{"compound": "Sn₃CuZn₃SiP₈", "space_group": "C2", "method": "HSE06", "remark": "doubtful: it includes the strain energy of another functional's geometry", "alloy formation enthalpy from the C2 parent compounds Zn₄Sn₃SiP₈ and Cu₄Sn₃SiP₈ [meV/atom]": 8.166}